First-principles data

SevenNet-l3i5 (machine-learned potential) predicts that Mg₃CdZn₂O₆ in P3m1 has an elastic stiffness coefficient c44 of 32.34 GPa, a ν_H of 0.358, a longitudinal sound speed in the polycrystalline material of 6.076 km/s, an aggregate shear-wave velocity V_S of 2.858 km/s and a θ_D^el of 406.8 K.
PET-OMat-S (machine-learned potential) gives Zr₂W₂C₃ in R3̄m an elastic stiffness coefficient c44 of 68.79 GPa, a ν_H of 0.309, a longitudinal sound speed in the polycrystalline material of 6.001 km/s, an aggregate shear-wave velocity V_S of 3.152 km/s and a θ_D^el of 448.1 K.
PET-MAD-S 1.6 (machine-learned potential) gives Tl₆Si₅ in R3̄c an elastic stiffness coefficient c44 of 15.84 GPa, a ν_H of 0.347, a longitudinal sound speed in the polycrystalline material of 2.907 km/s, an aggregate shear-wave velocity V_S of 1.406 km/s and a θ_D^el of 158.9 K.
MACE-MPA-0 (machine-learned potential) predicts that GaAlNP in R3m has an elastic stiffness coefficient c44 of 39.64 GPa, a ν_H of 0.291, an empirical Vickers hardness estimate of 6.468 GPa, a longitudinal sound speed in the polycrystalline material of 6.271 km/s, an aggregate shear-wave velocity V_S of 3.402 km/s and a θ_D^el of 449.5 K.
DFT (PBEsol) predicts that Pb₂SnSSe₂ in P3̄m1 has an elastic stiffness coefficient c44 of 50.36 GPa, a ν_H of 0.263, a longitudinal sound speed in the polycrystalline material of 3.639 km/s, an aggregate shear-wave velocity V_S of 2.063 km/s and a θ_D^el of 228.4 K.
Stillinger-Weber (force field) predicts that Zn₄SSe₂Te in R3m has an elastic stiffness coefficient c44 of 30.58 GPa, a ν_H of 0.320, a longitudinal sound speed in the polycrystalline material of 5.184 km/s, an aggregate shear-wave velocity V_S of 2.668 km/s and a θ_D^el of 309.7 K.
DFT (PBEsol) predicts that VGaF6 in R-3 has an elastic stiffness coefficient c44 of 58.98 GPa, a highest spin magnetic moment among all atomic sites of 1.616 μB, a ν_H of 0.077, a longitudinal sound speed in the polycrystalline material of 4.632 km/s, an aggregate shear-wave velocity V_S of 3.136 km/s and a θ_D^el of 442.8 K.
PET-OMat-S (machine-learned potential) predicts that CaPb₄Se₅ in I4/m has an elastic stiffness coefficient c44 of 15.22 GPa, an ω_max(Γ) of the simulation cell of 162.9 cm^-1, a ν_H of 0.272, a longitudinal sound speed in the polycrystalline material of 3.339 km/s, an aggregate shear-wave velocity V_S of 1.870 km/s and a θ_D^el of 200.8 K.
PET-MAD-S 1.6 (machine-learned potential) gives Mg2Hg2ZnS5 in R3m an elastic stiffness coefficient c44 of 16.75 GPa, a ν_H of 0.357, a longitudinal sound speed in the polycrystalline material of 4.190 km/s, an aggregate shear-wave velocity V_S of 1.978 km/s and a θ_D^el of 231.8 K.
SevenNet-l3i5 (machine-learned potential) gives NbZn₂Mg in P4/mmm an elastic stiffness coefficient c44 of 68.88 GPa, a ν_H of 0.332, a longitudinal sound speed in the polycrystalline material of 4.963 km/s, an aggregate shear-wave velocity V_S of 2.490 km/s and a θ_D^el of 326.3 K.
PET-OMAD-S (machine-learned potential) gives ordered ScTe₀.₅Se₀.₅ in P6̄m2 an elastic stiffness coefficient c44 of 69.37 GPa, a ν_H of 0.278, a longitudinal sound speed in the polycrystalline material of 4.814 km/s, an aggregate shear-wave velocity V_S of 2.670 km/s and a θ_D^el of 315.4 K.
MACE-MPA-0 (machine-learned potential) gives MgPt6Si in P4/mmm an elastic stiffness coefficient c44 of 92.87 GPa, a ν_H of 0.355, a longitudinal sound speed in the polycrystalline material of 4.216 km/s, an aggregate shear-wave velocity V_S of 1.997 km/s and a θ_D^el of 270.6 K.
MACE-MPA-0 (machine-learned potential) predicts that Cd3Mg5S6Se2 in P3m1 has an elastic stiffness coefficient c44 of 13.76 GPa, a ν_H of 0.359, a longitudinal sound speed in the polycrystalline material of 4.644 km/s, an aggregate shear-wave velocity V_S of 2.179 km/s and a θ_D^el of 248.8 K.
MACE-MPA-0 (machine-learned potential) gives Nb₂Cr₃Co in R3̄m an elastic stiffness coefficient c44 of 71.14 GPa, a ν_H of 0.332, a longitudinal sound speed in the polycrystalline material of 5.965 km/s, an aggregate shear-wave velocity V_S of 2.990 km/s and a θ_D^el of 417.5 K.
HSE06 hybrid DFT predicts that ZrAuPb in P6̄m2 has an elastic stiffness coefficient c44 of 40.00 GPa, an ω_max(Γ) of the simulation cell of 154.3 cm^-1, a ν_H of 0.344, a longitudinal sound speed in the polycrystalline material of 3.497 km/s, an aggregate shear-wave velocity V_S of 1.706 km/s and a θ_D^el of 204.6 K.
MACE-MPA-0 (machine-learned potential) predicts that NbVRu₂ in P4/mmm has an elastic stiffness coefficient c44 of 52.73 GPa, a ν_H of 0.364, a longitudinal sound speed in the polycrystalline material of 5.689 km/s, an aggregate shear-wave velocity V_S of 2.632 km/s and a θ_D^el of 358.1 K.